DFT results

compound, case, theory, remark, result
non-crystalline Ga-Zn oxide of metal composition Ga:Zn = 1:2, "Zn atom (bonded to 4 O; 2.59 Å from the defect) at an O vacancy (charge 0; the missing O was bonded to 2 Ga and 2 Zn; nearest metals Ga at 1.6 Å, Ga at 1.7 Å, Zn at 2.6 Å, Zn at 2.8 Å and Zn at 3.3 Å)", r²SCAN, such values missed their lab check; a learned potential made the glass; includes a lasting rearrangement of the glass, ⁶⁷Zn NQCC (C_Q) 27.6 MHz; EFG asymmetry parameter η 0.81
amorphous In-Ga-Zn oxide (In:Ga:Zn = 2:1:2), "Zn atom (bonded to 4 O; 1.78 Å from the defect) at an O vacancy (charge +2; the missing O was bonded to 2 In and 2 Zn; nearest metals Zn at 1.8 Å, In at 2.3 Å, Zn at 2.9 Å, In at 2.9 Å and Zn at 3.2 Å)", LAK on r2SCAN geometries, such values missed their lab check; a learned potential made the glass, ⁶⁷Zn NQCC (C_Q) 30.5 MHz
amorphous Ga-Zn oxide (Ga:Zn = 1:1), "Zn atom (bonded to 4 O at 1.95 to 2.11 Å), defect-free, quenched sample 2", HSE06 on r2SCAN geometries, such values missed their lab check; a learned potential made the glass, ⁶⁷Zn NQCC (C_Q) -23.4 MHz
amorphous InGaZnO4 with a low mass density of 4.75 g cm⁻³, "Zn atom (bonded to 4 O; to 3 O without the defect; 2.55 Å from the defect) at interstitial H (charge -1; as a hydroxyl; nearest metals Ga at 2.4 Å, Zn at 2.6 Å, In at 2.8 Å, Zn at 3.3 Å and Zn at 3.4 Å)", LAK on r2SCAN geometries, "such values missed their lab check; a learned potential made the glass; metals trap two of the electrons, and in HSE06 such forms are almost never as stable as charge +1; includes a lasting rearrangement of the glass", ⁶⁷Zn NQCC (C_Q) -39.8 MHz
amorphous Ga-Zn oxide (Ga:Zn = 1:5), "Zn atom (neighbours O at 1.89, 1.95 and 2.01 Å; H at 1.64 Å; nearest metal Zn at 3.06 Å; 1.64 Å from the defect) at interstitial H (charge -1; as H on metal; nearest metals Zn at 1.6 Å, Zn at 1.8 Å, Zn at 1.9 Å, Zn at 3.3 Å and Zn at 3.4 Å)", r²SCAN, such values missed their lab check; a learned potential made the glass; usually not the lowest form at this charge, ⁶⁷Zn NQCC (C_Q) 15.7 MHz; EFG asymmetry parameter η 0.83
amorphous InGaZnO_x (In/Ga/Zn molar ratio 2/1/1), "Zn atom (bonded to 4 O at 1.93 to 1.99 Å), defect-free, quenched sample 1", r2SCAN with semicore states, such values missed their lab check; a learned potential made the glass, ⁶⁷Zn NQCC (C_Q) 15.2 MHz
amorphous InGaZnO_x (In/Ga/Zn molar ratio 5/1/6), "Zn atom (bonded to 4 O; 3.28 Å from the defect) at an O vacancy holding two H (charge 0; as two H on metals; the missing O was bonded to 1 In, 1 Ga and 1 Zn; nearest metals Zn at 1.9 Å, Ga at 1.9 Å, In at 2.3 Å, Zn at 3.4 Å and Zn at 3.5 Å)", r²SCAN, such values missed their lab check; a learned potential made the glass, ⁶⁷Zn NQCC (C_Q) 40.7 MHz; EFG asymmetry parameter η 0.57
amorphous In-Ga-Zn oxide (In:Ga:Zn = 1:1:2), "Zn atom (bonded to 4 O; to 3 O without the defect; 2.80 Å from the defect) at interstitial H (charge -1; as a hydroxyl; nearest metals Zn at 2.4 Å, Zn at 2.5 Å, In at 2.7 Å, Zn at 2.8 Å and Zn at 3.3 Å)", LAK on r2SCAN geometries, "such values missed their lab check; a learned potential made the glass; metals trap two of the electrons, and in HSE06 such forms are almost never as stable as charge +1; includes a lasting rearrangement of the glass", ⁶⁷Zn NQCC (C_Q) 27.0 MHz
amorphous InGaZnO_x (In/Ga/Zn molar ratio 1/1/4), "Zn atom (bonded to 4 O; 3.85 Å from the defect) at interstitial H (charge +1; as a hydroxyl; nearest metals Zn at 2.3 Å, Zn at 2.4 Å, Zn at 2.5 Å, Zn at 2.6 Å and In at 2.7 Å)", LAK on r2SCAN geometries, such values missed their lab check; a learned potential made the glass, ⁶⁷Zn NQCC (C_Q) -20.9 MHz
non-crystalline In-Zn oxide of metal composition In:Zn = 1:5, "Zn atom (bonded to 5 O; to 4 O without the defect; 2.73 Å from the defect) at interstitial H (charge +1; as a hydroxyl; nearest metals Zn at 2.4 Å, Zn at 2.5 Å, Zn at 2.6 Å, Zn at 2.6 Å and Zn at 2.7 Å)", LAK on r2SCAN geometries, such values missed their lab check; a learned potential made the glass; includes a lasting rearrangement of the glass, ⁶⁷Zn NQCC (C_Q) 14.4 MHz
amorphous InGaZnO_x (In/Ga/Zn molar ratio 1/3/6), "Zn atom (bonded to 4 O and 1 H; to 5 O without the defect; 2.20 Å from the defect) at an O vacancy holding one H (charge -1; as H on metal; the missing O was bonded to 2 Ga and 2 Zn; nearest metals Ga at 1.8 Å, Ga at 2.2 Å, Zn at 2.4 Å, Zn at 2.6 Å and Zn at 2.9 Å)", LAK on r2SCAN geometries, "such values missed their lab check; a learned potential made the glass; metals trap two of the electrons, and in HSE06 such forms are almost never as stable as charge +1", ⁶⁷Zn NQCC (C_Q) -21.3 MHz
non-crystalline In-Zn oxide of metal composition In:Zn = 1:3, "Zn atom (bonded to 4 O; 2.94 Å from the defect) at interstitial H (charge -1; as H on metal; nearest metals Zn at 1.8 Å, Zn at 1.9 Å, In at 2.1 Å, Zn at 2.9 Å and Zn at 3.0 Å)", HSE06 on r2SCAN geometries, such values missed their lab check; a learned potential made the glass; usually not the lowest form at this charge, ⁶⁷Zn NQCC (C_Q) -20.8 MHz